Mg5Pd4In4 (P-1), neutral Pd vacancy, 26-atom cell, from the pure elements | HSE06 (remark: doubtful: it includes the strain energy of another functional's geometry) | energy of formation 1.78 eV
Cs2Li2TiO4 (No. 2), point defect As_O (site 2 of 4), sublattice concentration 1/16 | PBEsol | energy of substitution 5.29 eV
Ni2AuAgSn4 (C2/m), (010) surface, 6.1 Å film | BEEF-vdW | DOS near E_F (about ±0.2 eV) 0.554 states/eV per atom
Ir3B2 (No. 43), neutral point defect N_i, 30 atoms per supercell | PBEsol | DOS near E_F (about ±0.4 eV) 0.501 states/eV per atom
ordered YAs0.75Sb0.25 (No. 65), point defect Te_As (site 1 of 2), sublattice concentration 1/12 | mBEEF | DOS near E_F (about ±0.4 eV) 0.117 states/eV per atom
Y2LuScO6(11-20) slab (No. 187), slab thickness = 3.6 Å | HSE06 | surface formation energy 1.06 J/m2
Ba2YAg3Bi4 (P-4m2), neutral Y-on-Ba antisite, 30-atom cell, from the pure elements | PET-OMat-S (machine-learned potential) | energy of formation 1.59 eV
Cs2K2HgAs2 (R-3m), neutral Cs-on-K antisite, 28-atom cell, from the pure elements | r²SCAN | energy of formation 0.00 eV
perovskite Ti3AlC, Bi substitutional on Al, substituted fraction x = 1/8 | LDA | DOS near E_F (about ±0.4 eV) 0.780 states/eV per atom
La3In2Ga2 (C2/m), (010) surface, 6.2 Å film | optB88-vdW | work function φ 3.39 eV
TaS2 (No. 166), point defect Ge_S (site 1 of 2), doped with 6.25% germanium | TASK | DOS near E_F (about ±0.4 eV) 0.400 states/eV per atom
MgTi2Sn (No. 123), point defect Pb_Mg, sublattice concentration 1/8 | HSE06 | DOS near E_F (about ±0.4 eV) 0.599 states/eV per atom
HfZrRuRh (No. 216) | optB88-vdW (remark: doubtful: it includes the strain energy of another functional's geometry) | formation energy -0.82 eV/atom
BaCuSi (No. 198), neutral point defect Cu_Si, supercell size: 24 atoms, reference: pure elements | r2SCAN+SOC (remark: doubtful: it includes the strain energy of another functional's geometry) | energy of formation 0.86 eV
SnS(010) slab (No. 19), slab thickness = 8.9 Å | PBEsol | surface formation energy 0.33 J/m2
Tl2MnSiSe4 (I-42m), (100) surface, 4.0 Å film | r²SCAN (remark: not the ground state) | electron affinity (EA) 4.71 eV